Compound & System & Functional & Remark & Result \\
\hline
Ir(acac)(CO) adsorbed on Al/Ir-terminated IrAl(110) & acac: acetylacetonate & RPBE//rev-vdW-DF2 & the same calculation in rev-vdW-DF2 missed its lab check & formation energy taking Ir(s), CH₄(g), H₂O(g) and H₂(g) as the reference states 8.57 eV \\
amorphous SiO2 with 4.1 OH per nm², carrying the product of O-H* + RuCpEt(CO)2 → O-Ru(C5H5)(CO)2* + C2H6 & reaction Ru(C5H5)(CO)2* + H2 → RuH(C5H5)(CO)2* + H* (with that H on an atom that held the fragment, and then RuC7H6O2 leaves to the gas), 1.45 nm² cell, gas at 10 Pa & transition-state theory on HSE06-D3(BJ)//r2SCAN+rVV10 & not checked against measurements; an upper limit; one patch of a glass that a learned potential made; the precursor's own reaction is doubtful; the slab has a lower form & base-10 logarithm of the per-site net rate in s⁻¹ at 150 °C, assuming no competing reactions -9.9; base-10 logarithm of the per-site net rate in s⁻¹ at 250 °C, assuming no competing reactions -7.3; base-10 logarithm of the per-site net rate in s⁻¹ at 350 °C, assuming no competing reactions -5.5; base-10 logarithm of the per-site net rate in s⁻¹ at 450 °C, assuming no competing reactions -4.2 \\